Calculated properties

CsRb2CdF5 in Immm by r2SCAN meta-GGA -> main component Vzz of the EFG tensor at Cs 8.98 ×10²¹ V/m², ηQ(Cs) 0.18, Cs NQCC (absolute value) 0.745 MHz, highest NQR transition frequency for Cs 0.159 MHz, main component Vzz of the EFG tensor at Rb -4.79 ×10²¹ V/m², ηQ(Rb) 0.19
ZrTi2O6 in Cm, No. 8 by r2SCAN meta-GGA -> main component Vzz of the EFG tensor at Zr 14.8 ×10²¹ V/m², ηQ(Zr) 0.17, Zr NQCC (absolute value) 63.1 MHz, highest NQR transition frequency for Zr 18.8 MHz
ordered Sn0.5Ge0.25Si0.25 in I-42d, No. 122 by r2SCAN meta-GGA -> main component Vzz of the EFG tensor at Si 0.013 ×10²¹ V/m², ηQ(Si) 0.00
NaIr2Ga2 in P4/mbm, No. 127 by r2SCAN meta-GGA -> main component Vzz of the EFG tensor at Na 1.81 ×10²¹ V/m², ηQ(Na) 0.00, Na NQCC (absolute value) 4.55 MHz, highest NQR transition frequency for Na 2.28 MHz, main component Vzz of the EFG tensor at Ga -5.57 ×10²¹ V/m², ηQ(Ga) 0.26
PbBi2Fe2TiO9 in Cmm2, No. 35 by r2SCAN+U -> main component Vzz of the EFG tensor at Pb -14.7 ×10²¹ V/m², ηQ(Pb) 0.18, main component Vzz of the EFG tensor at Bi -25.8 ×10²¹ V/m², ηQ(Bi) 0.15, Bi NQCC (absolute value) 263 MHz, highest NQR transition frequency for Bi 43.7 MHz
Ca2Ir3O9 in Im-3, No. 204 by r2SCAN meta-GGA -> main component Vzz of the EFG tensor at Ca 5.75 ×10²¹ V/m², ηQ(Ca) 0.08, Ca NQCC (absolute value) 5.68 MHz, highest NQR transition frequency for Ca 1.22 MHz
C18H14ClNO4 in P-1, No. 2 by r2SCAN+rVV10 -> main component Vzz of the EFG tensor at N -6.28 ×10²¹ V/m², ηQ(N) 0.10, N NQCC (absolute value) 3.10 MHz, highest NQR transition frequency for N 2.40 MHz, main component Vzz of the EFG tensor at Cl 32.7 ×10²¹ V/m², ηQ(Cl) 0.03
BaIrSb2 in R-3m, No. 166 by r2SCAN+rVV10 -> main component Vzz of the EFG tensor at Ba 2.52 ×10²¹ V/m², ηQ(Ba) 0.00, Ba NQCC (absolute value) 14.4 MHz, highest NQR transition frequency for Ba 7.19 MHz, main component Vzz of the EFG tensor at Sb 6.59 ×10²¹ V/m², ηQ(Sb) 0.00
CaIn2As2O7 in R32 by r2SCAN meta-GGA -> main component Vzz of the EFG tensor at Ca -1.69 ×10²¹ V/m², ηQ(Ca) 0.00, Ca NQCC (absolute value) 1.66 MHz, highest NQR transition frequency for Ca 0.356 MHz, main component Vzz of the EFG tensor at In -7.40 ×10²¹ V/m², ηQ(In) 0.00
CuInZrTe2Se in Cmcm, No. 63 by r2SCAN+rVV10 -> main component Vzz of the EFG tensor at Te 9.07 ×10²¹ V/m², ηQ(Te) 0.36, main component Vzz of the EFG tensor at Se -5.80 ×10²¹ V/m², ηQ(Se) 0.53
CaPd4InSn2 in R-3m by r2SCAN meta-GGA -> main component Vzz of the EFG tensor at Ca -0.63 ×10²¹ V/m², ηQ(Ca) 0.00, Ca NQCC (absolute value) 0.623 MHz, highest NQR transition frequency for Ca 0.134 MHz, main component Vzz of the EFG tensor at In -3.95 ×10²¹ V/m², ηQ(In) 0.00
C12H14N2O10U in P-1, No. 2 by r2SCAN+rVV10 -> main component Vzz of the EFG tensor at U 98.1 ×10²¹ V/m², ηQ(U) 0.04
ordered Hf0.25Zr0.75Ru in R-3m, No. 166 by r2SCAN meta-GGA -> main component Vzz of the EFG tensor at Hf -0.29 ×10²¹ V/m², ηQ(Hf) 0.00, Hf NQCC (absolute value) 23.9 MHz, highest NQR transition frequency for Hf 5.12 MHz
Ca3ZnGe3 in C2/m, No. 12 by r2SCAN meta-GGA -> main component Vzz of the EFG tensor at Zn -2.05 ×10²¹ V/m², ηQ(Zn) 0.11, Zn NQCC (absolute value) 6.05 MHz, highest NQR transition frequency for Zn 1.81 MHz
hexagonal Laves phase NbCr2 by r2SCAN meta-GGA -> main component Vzz of the EFG tensor at Nb 0.92 ×10²¹ V/m², ηQ(Nb) 0.36, Nb NQCC (absolute value) 7.09 MHz, highest NQR transition frequency for Nb 1.17 MHz
ScAg2In4 in P4/mmm, No. 123 by r2SCAN meta-GGA -> main component Vzz of the EFG tensor at In 9.98 ×10²¹ V/m², ηQ(In) 0.44, In NQCC (absolute value) 186 MHz, highest NQR transition frequency for In 30.6 MHz
C15H11NO3S in P-1, No. 2 by r2SCAN+rVV10 -> main component Vzz of the EFG tensor at N -7.85 ×10²¹ V/m², ηQ(N) 0.42, N NQCC (absolute value) 3.88 MHz, highest NQR transition frequency for N 3.31 MHz, main component Vzz of the EFG tensor at S -34.1 ×10²¹ V/m², ηQ(S) 0.79
(C6H8N4)Cl2 in C2/m by r2SCAN+rVV10 -> main component Vzz of the EFG tensor at N -3.52 ×10²¹ V/m², ηQ(N) 0.99, N NQCC (absolute value) 1.74 MHz, highest NQR transition frequency for N 1.73 MHz, main component Vzz of the EFG tensor at Cl -3.54 ×10²¹ V/m², ηQ(Cl) 0.52
LaRhAl4 in Pmma by r2SCAN meta-GGA -> main component Vzz of the EFG tensor at La 6.46 ×10²¹ V/m², ηQ(La) 0.81, La NQCC (absolute value) 32.2 MHz, highest NQR transition frequency for La 6.42 MHz, main component Vzz of the EFG tensor at Rh -3.41 ×10²¹ V/m², ηQ(Rh) 0.06
UO2Br in Cmcm, No. 63 by r2SCAN+rVV10 -> main component Vzz of the EFG tensor at Br -13.6 ×10²¹ V/m², ηQ(Br) 0.19, Br NQCC (absolute value) 102 MHz, highest NQR transition frequency for Br 51.2 MHz
Cs2Sc2PaS6 in C2/m by r2SCAN+rVV10 -> main component Vzz of the EFG tensor at Cs -15.1 ×10²¹ V/m², ηQ(Cs) 0.01, Cs NQCC (absolute value) 1.25 MHz, highest NQR transition frequency for Cs 0.268 MHz, main component Vzz of the EFG tensor at Sc 0.60 ×10²¹ V/m², ηQ(Sc) 0.03
VSe2 in C2/m, No. 12 by r2SCAN+rVV10 -> main component Vzz of the EFG tensor at V -2.83 ×10²¹ V/m², ηQ(V) 0.22, V NQCC (absolute value) 3.56 MHz, highest NQR transition frequency for V 0.759 MHz, main component Vzz of the EFG tensor at Se -10.3 ×10²¹ V/m², ηQ(Se) 0.13
Mg5AgIn4 in P4/mmm by r2SCAN meta-GGA -> main component Vzz of the EFG tensor at Ag 2.80 ×10²¹ V/m², ηQ(Ag) 0.00
SrCa3Ni in Pmn2_1, No. 31 by r2SCAN+rVV10 -> main component Vzz of the EFG tensor at Sr -2.95 ×10²¹ V/m², ηQ(Sr) 0.24, Sr NQCC (absolute value) 21.7 MHz, highest NQR transition frequency for Sr 3.61 MHz, main component Vzz of the EFG tensor at Ni 1.33 ×10²¹ V/m², ηQ(Ni) 0.48
BaIrF6 in R-3, No. 148 by r2SCAN meta-GGA -> main component Vzz of the EFG tensor at Ba 4.82 ×10²¹ V/m², ηQ(Ba) 0.00, Ba NQCC (absolute value) 27.5 MHz, highest NQR transition frequency for Ba 13.8 MHz, main component Vzz of the EFG tensor at F 16.1 ×10²¹ V/m², ηQ(F) 0.17
MgHfZr6 in P4/mmm, No. 123 by r2SCAN meta-GGA -> main component Vzz of the EFG tensor at Mg 0.67 ×10²¹ V/m², ηQ(Mg) 0.00, Mg NQCC (absolute value) 3.23 MHz, highest NQR transition frequency for Mg 0.968 MHz, main component Vzz of the EFG tensor at Hf -9.30 ×10²¹ V/m², ηQ(Hf) 0.00
Sc2Zr3Rh2 in C2/m, No. 12 by r2SCAN meta-GGA -> main component Vzz of the EFG tensor at Sc 1.73 ×10²¹ V/m², ηQ(Sc) 0.21, Sc NQCC (absolute value) 9.20 MHz, highest NQR transition frequency for Sc 1.96 MHz, main component Vzz of the EFG tensor at Rh -8.04 ×10²¹ V/m², ηQ(Rh) 0.91
LuSc(BO3)2 in R-3, No. 148 by r2SCAN meta-GGA -> main component Vzz of the EFG tensor at Lu -10.9 ×10²¹ V/m², ηQ(Lu) 0.00, Lu NQCC (absolute value) 919 MHz, highest NQR transition frequency for Lu 197 MHz, main component Vzz of the EFG tensor at Sc -1.71 ×10²¹ V/m², ηQ(Sc) 0.00
BaAl2H8 in R-3m, No. 166 by r2SCAN meta-GGA -> main component Vzz of the EFG tensor at Ba -2.02 ×10²¹ V/m², ηQ(Ba) 0.00, Ba NQCC (absolute value) 11.5 MHz, highest NQR transition frequency for Ba 5.77 MHz, main component Vzz of the EFG tensor at Al -0.61 ×10²¹ V/m², ηQ(Al) 0.00
CsGd2CuSe3S in Cmcm, No. 63 by r2SCAN+rVV10 -> main component Vzz of the EFG tensor at S 6.05 ×10²¹ V/m², ηQ(S) 0.01, S NQCC (absolute value) 10.2 MHz, highest NQR transition frequency for S 5.08 MHz
KTl2YCl6 in P2_1/c, No. 14 by r2SCAN+rVV10 -> main component Vzz of the EFG tensor at Y 0.52 ×10²¹ V/m², ηQ(Y) 0.10
CsAtF in I4/mmm by r2SCAN+rVV10 -> main component Vzz of the EFG tensor at Cs -0.38 ×10²¹ V/m², ηQ(Cs) 0.00, Cs NQCC (absolute value) 0.031 MHz, highest NQR transition frequency for Cs 0.007 MHz, main component Vzz of the EFG tensor at At 274 ×10²¹ V/m², ηQ(At) 0.00